DFT results

Crystal, Symmetry, Case, Method, Result, measured
tetragonal LiLuF4, I41/amd, -, hybrid DFT (HSE06), calculated smallest direct gap 9.77 eV, "LiLuF4 (scheelite, I41/a): band gap = 10.4 eV (single crystal)"
calcite-type AlBO3, R-3c, "temperature: 300, grain: 20", DFT (PBEsol), "largest principal value of the PBEsol BTE lattice thermal conductivity tensor at 300 K 41.92 W m-1 K-1; orientation-averaged κ_ph at 300 K with all elements monoisotopic, from PBEsol Boltzmann transport 41.61 W m-1 K-1; proportion of heat-carrying phonon scattering caused by 4-phonon interactions at 300 K (Peierls-Boltzmann equation, DFT-PBEsol) 3.4 %; thermal-conductivity-weighted median phonon mean free path Λ_50 at 300 K (Boltzmann transport, PBEsol) 35.3 nm; lattice thermal conductivity along the a axis at 300 K from the Boltzmann transport equation with the PBEsol functional 41.92 W m-1 K-1; b-axis lattice thermal conductivity κ_lat at 300 K (PBEsol, phonon BTE) 41.92 W m-1 K-1", -
orthorhombic Ag3SnGe3SiP6, Fmm2, "gap: HSE06, wavelength: 365, period: 100, width: 27, height: 150", "r²SCAN with the gap of HSE06, with independent particles", thin-film refractive index (n) at λ = 365 nm 4.06; k_film(365 nm) 2.47, -
rhombohedral GeSiTe2, R3m, -, DFT (r2SCAN), enthalpy of formation 0.12 eV per atom, -
tetragonal ScGeSb, P4/nmm, spin-orbit: if heavy, "the Boltzmann equation for a metal (on r²SCAN's electron-phonon coupling, with PBEsol's spin-orbit correction)", "intrinsic (phonon-limited) resistivity ρ_e-ph at T = 300 K (r²SCAN plus SOC correction, if any) 35.80 μΩ cm; phonon-limited resistivity along the most conductive direction at 300 K 26.93 μΩ cm; maximum-to-minimum directional resistivity ratio 3.90; electron λ_mfp (300 K, r2SCAN, any SOC correction applied) 3.7 nm; Drude relaxation time at 300 K (r2SCAN, with any spin-orbit correction) 4.9 fs; electrical resistivity of a square nanowire 8 nm wide at 300 K (r2SCAN, with any SOC correction) 39.7 μΩ cm", -
ReRu3Si4, Im-3m, -, DFT (r2SCAN), magnetic moment 0.00 μB/atom, -
Sr3Ca2YAlSn5O18, P21, -, hybrid DFT (HSE06), magnetic moment 0.00 μB/atom, -
Cs3MnH5, I4/mcm, -, hybrid DFT (HSE06), calculated smallest direct gap 3.45 eV, -
cubic PtAs2, Pa-3, -, "Boltzmann transport at a constant relaxation time (r²SCAN's bands fitted to HSE06's, with spin-orbit coupling)", "(S²σ)_max for electron doping (CRTA, τ = 10 fs, T = 600 K) 23.8 μW/(cm K²); maximum n-type power factor along the best axis at 600 K (τ = 10 fs) 23.8 μW/(cm K²); p-type PF_max (600 K, τ = 10 fs) 75.6 μW/(cm K²); doping-optimized p-type power factor along the most favorable axis at 600 K for a 10 fs scattering time 75.6 μW/(cm K²); inertial (conductivity) effective mass at 10²¹ electrons/cm³ and 600 K 0.43 m0; S (n-type, 10²¹ cm⁻³, 600 K, constant τ) -74 μV/K", -
rhombohedral TiVC2, R-3m, spin-orbit: if heavy, r²SCAN with the coupling to phonons, "Sommerfeld coefficient γ (r2SCAN, SOC-corrected where applicable) 5.73 mJ/(mol K²)", -
TlIn2Pb, P4/mmm, -, "r²SCAN+rVV10, from the Fermi surface", average plasma frequency ω_p 8.31 eV, -
trigonal K3NaBe2F8, P-3m1, (0001) surface, DFT (r2SCAN), ionization potential 8.00 eV, -
tetragonal TlInSe2, I4/mcm, -, r²SCAN+rVV10, "BTE-calculated LTC along the a axis at 300 K using r2SCAN 0.40 W m-1 K-1; b-axis κ_l at T = 300 K obtained by solving the BTE with the r²SCAN functional 0.40 W m-1 K-1; lattice contribution to the c-axis thermal conductivity at 300 K from Boltzmann transport theory at the r2SCAN level 1.42 W m-1 K-1; phonon mean free path at 50% cumulative lattice thermal conductivity at 300 K (BTE, r2SCAN) 4.0 nm; lattice contribution to the thermal conductivity at 300 K (directional average, single isotope per element, r2SCAN + BTE) 0.75 W m-1 K-1; relative weight of four-phonon processes in the scattering of heat-conducting phonons at 300 K (r2SCAN Boltzmann transport) 32.4 %", -
Cs4Te2Se3S, P1, -, r²SCAN+rVV10, magnetic moment 0.00 μB/atom, -
tetragonal SrRhSi3, I4mm, -, DFT (r2SCAN), enthalpy of formation -0.62 eV per atom, -
monoclinic SrBiGaTiO6, Pm, -, DFT (r2SCAN), enthalpy of formation -2.52 eV per atom, -